ErSiS (P3m1)
functional: r²SCAN
width of the photon-energy interval showing hyperbolic behaviour: 0.00 eV
C* (CIE L*C*h): 25
CIELAB L*: 53
a*: 24
yellowness (b*): 3
minimum plasma energy over polarizations: 1.14 eV

Zn4In15GaO4N16 (P1), (010) surface
functional: r2SCAN+rVV10
γ_surf: 1.5 J/m^2

USr2BaO6 (Pc)
functional: HSE
net magnetization: 0.0 Bohr magnetons per atom

InY3Te6(0001) slab (R3)
functional: r²SCAN
γ_surf: 0.1 J/m^2

Ga2OF4(100) slab (P2_1/c)
functional: r²SCAN
γ_surf: 0.6 J/m^2

Au2BeSiTe4(102) slab (I-4)
functional: r²SCAN
γ_surf: 0.3 J/m^2

AgHfMgB3 (R-3m)
functional: r²SCAN
formation energy from the elements: -0.6 eV/atom

VSc2C2(10-13) slab (P-3m1)
functional: r²SCAN
γ_surf: 1.4 J/m^2

Sr2Br3F13(11-1) slab (P-1)
functional: r²SCAN
remark: perhaps lowered by a distortion
γ_surf: 0.1 J/m^2

Fr2GeO3 (Cmce)
functional: GGA-PBEsol
formation energy from the elements: -1.7 eV/atom

In5S5Br (Pmn2_1)
functional: r2SCAN+rVV10
calculated smallest direct gap: 1.38 eV

FeCa6N5 (Pbcm)
functional: HSE
calculated band-gap energy: 1.4 eV

AlZnBiS4 (P4/nnc)
functional: HSE
calculated smallest direct gap: 1.88 eV

vanadium(V) oxyfluoride (P2_1/c)
functional: r²SCAN
ρ: 3.03 g/cm3
ΔE vs. competing phases: -40 meV atom⁻¹
cohesive energy: 4.90 eV/atom
observed: VOF3 (phase not stated): density 2.46 g/cm³ (292 K)

Be2CuHf3Ge3 (P-62m)
functional: r²SCAN
net magnetization: 0.0 Bohr magnetons per atom

KCu2VTe4 (Ama2)
functional: r2SCAN+rVV10
bulk modulus K: 25 GPa